AgCsO2 (#15), on the lattice of RbAgO2 by r²SCAN+D3(BJ) (remark: without LO-TO splitting) -> maximum zone-center phonon frequency (no LO-TO splitting) 617 1/cm
gamma-InSe by PET-OMat-S+D3(BJ) (machine-learned potential) -> average volume per atom 29.3 Å³/atom
Pb3BaO4 (#107), +1.5% uniaxial strain along [100] by DFT (r2SCAN) -> strain energy E_s 1.257 meV/atom, uniaxial tensile stress (negative in compression) 1.271 GPa
KTlH2F4 (I422) by DFT (PBEsol) (remark: without LO-TO splitting) -> maximum zone-center phonon frequency (no LO-TO splitting) 1524 1/cm
Al3NiPtRu (#99) by optB88-vdW -> electronic density of states near the Fermi level (within about 0.4 eV) 0.316 states/eV per atom
sinoite (Si2N2O), +1.6% biaxial strain in the (100) plane by DFT (r2SCAN) -> strain energy E_s 5.724 meV/atom, average in-plane stress (tensile positive) 4.825 GPa
NaLiZnSiSe4 (Pc) by hybrid DFT (HSE06) -> E_f -0.93 eV per atom
ZnInGaS4 (I-4) by DFT (r2SCAN) -> average electron effective mass 0.23 m0